| Compound | Symmetry | Case | Theory | Remark | Result |
|---|---|---|---|---|---|
| MoRu3 | P-6m2 | dilute Sc solute | r²SCAN | it replaces Ru | enthalpy of dissolution per solute atom at saturation 0.64 eV; relaxation volume ΔV_rel 5.0 Å³ per solute atom |
| tetragonal YC2 | I4/mmm | dilute P solute | r²SCAN | it replaces C | enthalpy of dissolution per solute atom at saturation 3.28 eV; relaxation volume ΔV_rel 9.6 Å³ per solute atom; maximum binding energy between the solute and a neighbouring vacancy 3.38 eV |
| FeIr3 | Pm-3m | dilute P solute | r²SCAN | it replaces Ir | enthalpy of dissolution per solute atom at saturation 1.58 eV; relaxation volume ΔV_rel -0.8 Å³ per solute atom |
| In₂PdYb | Cmcm, orthorhombic | dilute limit of Si doping | r²SCAN | it replaces In | enthalpy of dissolution per solute atom at saturation 0.64 eV; relaxation volume ΔV_rel -9.4 Å³ per solute atom |